Computed values

IrRhFe (P3m1, No. 156) by r²SCAN → ħω_p (intraband, unscreened) 5.59 eV, smallest principal value of unscreened ħω_p 2.96 eV, −ε_1/ε_2 at 633 nm 0.54, solar absorptance at zero transmittance 25 %, T_lum (film thickness 10 nm) 13 %, spectral width of the indefinite-permittivity range 0.00 eV
Ba(OH)Br (Pnma) by r²SCAN → zz component of the Ba electric-field-gradient tensor in its principal axis system 11.4 ×10²¹ V/m², barium electric field gradient (EFG) asymmetry parameter 0.63, Ba quadrupolar coupling constant C_Q (absolute value) 64.9 MHz, position of the highest-frequency peak in the barium NQR spectrum 34.5 MHz, zz component of the O electric-field-gradient tensor in its principal axis system 13.6 ×10²¹ V/m², oxygen electric field gradient (EFG) asymmetry parameter 0.06
BiSrRaAt (R3m, No. 160) by r2SCAN+rVV10 → valence-band hole effective mass within the ab plane 1.8 m_e, hole effective mass along the c axis 2.7 m_e
Ba8Pt4Sc3O18 (Pm-3m) by HSE06 → maximum absolute local magnetic moment on Pt (atomic-sphere integration) 0.14 μ_B
AuNiCa2N (P4/mmm, No. 123) by r²SCAN → formation enthalpy -0.77 eV/atom
SnIr3La2 (R-3m, No. 166) by r²SCAN → CIELAB lightness L* 78, CIELAB a* 3, b* value 2, C*_ab 3
ilmenite NaBiO3 (R-3) by r²SCAN → elastic tensor component C11 166 GPa, elastic tensor component C12 83.2 GPa, elastic tensor component C13 27.1 GPa, elastic tensor component C33 76.7 GPa, elastic tensor component C44 21.0 GPa, elastic tensor component C14 4.1 GPa
Al2Ba3Ge4 (C2/m, No. 12) by r²SCAN → ⟨q_Bader⟩(Ba) 1.25 e, ⟨q_Bader⟩(Al) 1.39 e, ⟨q_Bader⟩(Ge) -1.63 e
CrNbSe4S (P21/m) by r2SCAN+rVV10 → ρ × λ (worst axis) 317 ×10⁻¹⁶ Ω m², charge-current spin polarization P_j 22 %
Mg6IrPd2 (P-3m1) by r²SCAN → V/N 17.1 Å³/atom
ReHfNa2O6 (I4/m, No. 87) by r²SCAN → N(E_F) with SOC 0.24 per eV per atom
ZnNiGd (P-62m, No. 189) by r²SCAN (remark: metallic, and in good metals electrons carry most of the heat) → Pugh's ductility index (B/G) 2.74, longitudinal wave speed c_L 3.94 km/s, sound velocity v_T (shear mode) 1.95 km/s, mean sound velocity v_m 2.19 km/s, characteristic Debye temperature Θ 249 K, minimum lattice thermal conductivity κ_min 0.64 W/m·K
Sc11Nb3O24 (P1) by r²SCAN → average Bader volume of Sc 8.4 Å³, average Bader volume of Nb 9.0 Å³, average Bader volume of O 13.0 Å³
MoMnRa2O6 (Fm-3m, No. 225) by r2SCAN+U → electron density-of-states effective mass 3.4 m_e, conduction band effective density of states N_c at 300 K 1.6e+20 per cm³, energy offset of the next same-spin conduction band 0.26 eV, effective hole mass 6.3 m_e, density of states effective mass of holes 11 m_e, valence band effective density of states N_v at 300 K 9.7e+20 per cm³
SnHf3Sr4O12 (P-1, No. 2), 119Sn Mössbauer spectrum by r²SCAN → Sn Mössbauer shift δ (w.r.t. CaSnO3 or SnO2) 0.04 mm/s, electric quadrupole splitting at the tin nucleus -0.07 mm/s, zz component of the Sn electric-field-gradient tensor in its principal axis system 0.83 ×10²¹ V/m², tin electric field gradient (EFG) asymmetry parameter 0.54
GaHg2AgF8 (C2/m, No. 12) by r²SCAN → formation enthalpy -1.94 eV/atom
LaPt4Ga (P-6m2) by r²SCAN → formation enthalpy -0.90 eV/atom
Pt3RhZr2Si4 (P-4m2, No. 115) by r²SCAN → ρ × λ (worst axis) 70.1 ×10⁻¹⁶ Ω m²
Fe11TiO16 (Pnnm) by r2SCAN+U → magnetic moment 0.36 μB per atom
SnCaBa2S4 (P2/m, No. 10), 119Sn Mössbauer spectrum by r2SCAN+rVV10 → Sn Mössbauer shift δ (w.r.t. CaSnO3 or SnO2) 4.08 mm/s, electric quadrupole splitting at the tin nucleus -0.03 mm/s, zz component of the Sn electric-field-gradient tensor in its principal axis system 0.30 ×10²¹ V/m², tin electric field gradient (EFG) asymmetry parameter 0.59
ordered W0.8Mo0.2Cr (P4/mmm, No. 123) by r²SCAN → density of states at the Fermi level 0.44 per eV per atom
KDy(C2O4)(SO4)·H2O (P2_1/c, No. 14) by r2SCAN+rVV10 → effective electron mass in the b direction 1.7 m_e, m_e* at 7° from the (100) plane normal 10 m_e, electron effective mass in a direction tilted 7 degrees from the c axis 12 m_e
Ti3Au2Ga3 (Immm) by r²SCAN → CIELAB lightness L* 78, CIELAB a* 1, b* value 0.00, C*_ab 1
V2Ta2TiB6 (Cmmm, No. 65) by r²SCAN → elastic tensor component C11 632 GPa, elastic tensor component C12 100 GPa, elastic tensor component C13 147 GPa, elastic tensor component C22 623 GPa, elastic tensor component C23 155 GPa, elastic tensor component C33 502 GPa
CuNaRb4O2Se (P4/mmm, No. 123) by r2SCAN+rVV10 → energy separation ΔE to the next valence band 0.00 eV
Rh3Ru5 (Pmm2, No. 25) by r²SCAN → ρ × λ (worst axis) 7.80 ×10⁻¹⁶ Ω m²
MgGaMoO4 (Imma) by r2SCAN+U → formation energy relative to the convex hull 0.0 meV/atom, calculated density 5.49 g cm⁻³
SnCa5Cl12 (C2/m, No. 12) by r2SCAN+rVV10 → NN Ca–Cl separation 2.74 angstrom, NN Sn–Cl separation 2.84 angstrom
Hf4Sb2AsP (P-3m1, No. 164) by r²SCAN → shear modulus G 68.7 GPa, Young's modulus 174 GPa, lateral contraction ratio ν 0.27, calculated density 10.5 g cm⁻³, modulus of hydrostatic compression 124 GPa, universal anisotropy index A^U 1.0
Al4Au3La (P4/mmm, No. 123) by r²SCAN → number of 3p electrons per aluminum atom in filled states 2.2, Al 3p-band center vs. E_F (occupied states) -3.65 eV
Ag2TaNbO6 (P4/mmm) by r²SCAN → energy separation ΔE to the next valence band 0.09 eV
In3PdBa (I4mm, No. 107) by r²SCAN → NN Pd–In separation 2.70 angstrom, NN Ba–In separation 3.60 angstrom